V_O in an Mo(110)/a-Al2O3/Mo(110) stack with 6.2 extra O atoms per nm², interface 1, a-Al2O3 side, 3.7 Å from the electrode's surface plane, site bonded to 3 Al, 8.9×10¹³ /cm² by HSE (remark: one site in one model; unstable Bader basins) → number of electrons transferred from the defect to the electrode (Bader) 0.25
V_O in an W(110)/a-Al2O3/W(110) stack with 6.2 extra O atoms per nm², interface 2, a-Al2O3 side, 3.6 Å from the electrode's surface plane, site bonded to 3 Al, 8.8×10¹³ /cm² by HSE (remark: one site in one model; only metastable here) → number of electrons transferred from the defect to the electrode (Bader) 0.02, shortest distance across the vacancy, Al-Al 2.71 Å
Ru on Si's site in a stack of amorphous SiO2 between Ru(0001) electrodes with 1.1 more O per nm², 2.1 Å from the electrode's outer plane at interface 1, at a site bonded to 4 O, 10.5×10¹³ per cm² by GGA-PBEsol (remark: one site in one model; includes another atom's leaving its site) → number of electrons transferred from the defect to the electrode (Bader) -0.84, QTAIM atomic charge of Ru 0.79 e
O interstitial in a TaN(001)-electroded amorphous HfO2 stack with 4.8 extra O atoms per nm² of area, 2.2 Å from the outermost electrode layer at interface 1, areal density 8.0×10¹³ cm⁻² by HSE (remark: one site in one model) → number of electrons transferred from the defect to the electrode (Bader) -1.10, QTAIM atomic charge of O -1.28 e
substitutional H on the O site in the TaC(001)/m-HfO2(001)/TaC(001) metal–insulator–metal stack, 1.9 Å from the outermost electrode layer at interface 1, site with 2 Hf + 1 Ta nearest neighbours, areal density 7.5×10¹³ cm⁻² by GGA-PBEsol (remark: one site in one model; includes another atom's leaving its site) → number of electrons transferred from the defect to the electrode (Bader) 0.42, QTAIM atomic charge of H -0.56 e
oxygen vacancy in W(110)/a-HfO2/W(110) stack, 1.3 Å from the outermost electrode layer at interface 2, site with 1 Hf + 3 W nearest neighbours, areal density 8.8×10¹³ cm⁻² by r²SCAN (remark: one site in one model) → number of electrons transferred from the defect to the electrode (Bader) 1.05, shortest distance across the vacancy, W-W 2.69 Å
V_O defect in a stack of m-HfO2(010) sandwiched between TiN(001) electrodes, with added O at an areal density of 7.5 nm⁻², 3-fold Hf-coordinated site in m-HfO2, 4.4 Å from the electrode's outermost plane at interface 2, 9.4×10¹³ cm⁻² by HSE (remark: one site in one model) → number of electrons transferred from the defect to the electrode (Bader) 0.76, shortest distance across the vacancy, Hf-Hf 3.68 Å
interstitial H in a heterostructure of monoclinic ZrO2(010) between TiN(001) electrodes carrying 5.5 extra O per square nanometre, at a distance of 4.5 Å from the surface atomic plane of the electrode at interface 1, within monoclinic ZrO2, areal concentration 9.2×10¹³ cm⁻² by LAK (remark: one site in one model) → number of electrons transferred from the defect to the electrode (Bader) 0.38, QTAIM atomic charge of H 0.62 e
oxygen vacancy in Ru(0001)/a-HfO2/Ru(0001) stack, 2.2 Å from the outermost electrode layer at interface 1, site with 3 Hf + 1 Ru nearest neighbours, areal density 10.5×10¹³ cm⁻² by GGA-PBEsol (remark: one site in one model) → number of electrons transferred from the defect to the electrode (Bader) 0.88
interstitial O in a stack of amorphous Ta2O5 between TiN(001) electrodes with 5.2 more O per nm², 1.8 Å from the electrode's outer plane at interface 2, 8.6×10¹³ per cm² by r²SCAN (remark: one site in one model; includes another atom's leaving its site) → number of electrons transferred from the defect to the electrode (Bader) -1.36, shortest bond length of the O atom, to Ti 1.81 Å, QTAIM atomic charge of O -1.04 e
interstitial F in a stack of amorphous SiO2 sandwiched between Mo(110) electrodes, with an excess of 1.8 O per nm², 5.7 Å from the outermost electrode plane at interface 1, in a-SiO2, 8.9×10¹³ cm⁻² by r²SCAN (remark: one site in one model) → number of electrons transferred from the defect to the electrode (Bader) -0.51, QTAIM atomic charge of F -0.87 e, shortest bond length of the F atom, to Si 1.58 Å
interstitial F in a stack of orthorhombic Hf0.5Zr0.5O2 between TiN(111) electrodes with 5.6 more O per nm², 2.1 Å from the outermost electrode layer at interface 2, areal density 6.3×10¹³ cm⁻² by r²SCAN (remark: one site in one model) → number of electrons transferred from the defect to the electrode (Bader) -0.30, shortest bond length of the F atom, to Ti 2.12 Å, QTAIM atomic charge of F -0.79 e
O_i defect in an MIM stack, Pt(111)/a-Al2O3/Pt(111), 1.5 Å from the outermost electrode layer at interface 2, areal density 9.9×10¹³ cm⁻² by LAK (remark: one site in one model; run without spin) → number of electrons transferred from the defect to the electrode (Bader) -1.09, QTAIM atomic charge of O -1.21 e
Hf site occupied by Si in a stack of amorphous HfO2 between two Ti3AlC(001) contacts, 3.2 Å from the electrode's outer plane at interface 1, in the amorphous HfO2, at a site bonded to 1 Al + 5 O, 7.2×10¹³ per cm² by HSE (remark: one site in one model; run without spin) → number of electrons transferred from the defect to the electrode (Bader) -0.21, QTAIM atomic charge of Si 3.29 e
oxygen vacancy defect in an amorphous Al2O3 capacitor with top and bottom TiN(001) electrodes and 5.2 more oxygen atoms per nm², 1.9 Å from the outermost electrode layer at interface 1, site with 2 Al + 1 Ti nearest neighbours, areal density 8.6×10¹³ cm⁻² by r²SCAN (remark: one site in one model) → number of electrons transferred from the defect to the electrode (Bader) 0.75, shortest interatomic distance across the vacancy (Ti–Al) 3.54 Å
oxygen vacancy defect in an amorphous SiO2 capacitor with top and bottom TaN(001) electrodes and 4.0 more oxygen atoms per nm², 2.2 Å from the outermost electrode layer at interface 1, site with 1 Si + 1 Ta nearest neighbours, areal density 8.0×10¹³ cm⁻² by HSE (remark: one site in one model) → number of electrons transferred from the defect to the electrode (Bader) 0.27
N on O's site in a stack of amorphous HfO2 and amorphous SiO2 between TiN(001) electrodes with 1.7 more O per nm², interface 2 (electrode/a-SiO2), 2.1 Å from the electrode's outer plane, site bound to 1 Si + 1 Ti, 8.6×10¹³ /cm² by r²SCAN (remark: one site in one model) → number of electrons transferred from the defect to the electrode (Bader) -0.22, shortest bond length of the N atom, to Si 1.67 Å, QTAIM atomic charge of N -1.69 e
Ti occupying one Hf site in a monoclinic HfO2(010) stack with Mo(110) top and bottom electrodes and extra O at an areal density of 5.6 nm⁻², 7-fold O-coordinated site in m-HfO2, 3.2 Å from the electrode's outermost plane at interface 1, 9.4×10¹³ cm⁻² by r²SCAN (remark: one site in one model) → number of electrons transferred from the defect to the electrode (Bader) -0.06, shortest bond length of the Ti atom, to O 1.92 Å, QTAIM atomic charge of Ti 2.31 e
H_O in the Ru(0001)/a-Al2O3/Ru(0001) stack, 1.1 Å from the outermost electrode layer at interface 1, site with 2 Al + 1 Ru nearest neighbours, areal density 10.5×10¹³ cm⁻² by HSE (remark: one site in one model; the defect moves or rebonds away from this site; run without spin) → number of electrons transferred from the defect to the electrode (Bader) 0.93, QTAIM atomic charge of H -0.30 e
V_O in an amorphous-Al2O3 stack between TaN(001) electrodes, interface 1, a-Al2O3 side, 3.9 Å from the electrode's surface plane, site bonded to 4 Al, 8.0×10¹³ /cm² by r²SCAN (remark: one site in one model; includes another atom's leaving its site) → number of electrons transferred from the defect to the electrode (Bader) -0.02, shortest distance across the vacancy, Al-Al 2.84 Å